Q: What does TASK give for a bismuth-on-tin substitution (site 2 of 4) in SnGe2 (space group Pmm2, No. 25) (1 in 8)?
A: The density of states within about 0.4 eV of the Fermi level is 0.162 states/eV per atom.

Task: estimate the r²SCAN-L result for a zinc-on-silicon substitution in Ir3Si (space group I4/mcm, No. 140) (1 in 8).
Answer: density of states within about 0.4 eV of the Fermi level 0.677 states/eV per atom

Task: estimate the vdW-DF-C09 result for a neutral Nb vacancy in HfNbSeTe3 (space group Pm) (24-atom cell).
Answer: density of states within about 0.4 eV of the Fermi level 0.500 states/eV per atom

Task: estimate the DFT (PBEsol) result for NbTiO4 (space group Pmma, No. 51).
Answer: density of states within about 0.4 eV of the Fermi level 0.547 states/eV per atom, spin polarisation near the Fermi level 15.74 % and largest spin moment on one atom 0.139 μB

Q: What does r²SCAN+rVV10 give for Au substituting for Si in 1T-SiTe2 (space group P-3m1) (11.1% Au)?
A: The density of states within about 0.4 eV of the Fermi level is 0.342 states/eV per atom.

Q: What does DFT (r2SCAN) give for Al2CoPd6 (space group Fmmm, No. 69) (remark: doubtful: the run may have ended in a false, metastable or unconverged electronic or spin state)?
A: The density of states within about 0.4 eV of the Fermi level is 0.607 states/eV per atom and the spin polarisation near the Fermi level is -51.81 %.

Task: estimate the r²SCAN+D3(BJ) result for a chlorine-on-carbon substitution in vanadium aluminum carbide MAX phase (1 in 8).
Answer: density of states within about 0.4 eV of the Fermi level 0.563 states/eV per atom

Task: estimate the SCAN result for Hf5Zr2C7 (space group I4/mmm).
Answer: density of states within about 0.4 eV of the Fermi level 0.131 states/eV per atom